Computed values

crystal & case & theory & remark & result \\
\hline
a-SiO$_{2}$ with 4.1 OH/nm² & etch step (*O)SiF3 + H2O(g) → *OH + SiF3(OH)(g) (H2O breaking the last Si-O back bond; once the site has reacted with 1 HF), initial Si site coordination: 3 F at 1.56/1.57/1.57 Å + 1 O at 1.59 Å, A$_{cell}$ = 1.45 nm² & ωB97M-V//r2SCAN+rVV10 with a CCSD(T) cluster correction & not checked against measurements; one patch of a glass that a learned potential made; one site of one small amorphous model; the surface is metastable, as it has a lower form & adsorption energy before reaction (negative if bound) -0.74 eV; reaction energy ΔE = E(separated products) − E(separated reactants) 0.37 eV; reaction energy before product desorption, relative to the separated reactants -0.54 eV; desorption energy of the product molecule 0.91 eV \\
reduced-density amorphous InGaZnO$_{4}$ (ρ = 5.24 g cm⁻³) & O atom (of a hydroxyl; neighbours Ga at 2.02 Å (which has 5 O), In at 2.18 Å (5 O); H at 1.002 Å; 1.0 Å from the defect) at interstitial H (charge -1; as a hydroxyl; nearest metals Ga at 2.5 Å, In at 2.6 Å, In at 2.9 Å, Ga at 2.9 Å and In at 3.0 Å) & HSE06 on r2SCAN geometries & such values missed their lab check; a learned potential made the glass; metals trap two of the electrons, and in HSE06 such forms are almost never as stable as charge +1; includes a lasting rearrangement of the glass; the sign means little, as η is near 1 & ¹⁷O quadrupolar coupling constant C_Q 4.22 MHz; asymmetry parameter η of the electric field gradient tensor 0.98 \\
amorphous Si$_{3}$N$_{4}$ with surface densities of 4.3 NH$_{2}$ and 4.3 NH per nm² & reaction N-H* + PCl3 → N-PCl2* + HCl, 1.16 nm² periodic slab model & ωB97M-V//r2SCAN+rVV10 & r2SCAN+rVV10 missed its lab check on barriers; its edge-sharing tetrahedra may be unusually reactive; one patch of a glass that a learned potential made; the slab has a lower form & transition-state level, with the zero of energy at the separated reactants -0.31 eV \\
Zn substituting for one Ru atom 3.9 Å beneath the stepped Ru(10$\bar{1}$5) surface & - & rev-vdW-DF2 & - & vertical offset of Zn above the highest atoms of the clean substrate -3.86 angstrom; off-centre displacement of the zinc atom 0.02 angstrom; Zn–Ru NN distance 2.66 angstrom; QTAIM charge of Zn 0.29 e; maximum relaxation distance of any host atom 0.06 angstrom \\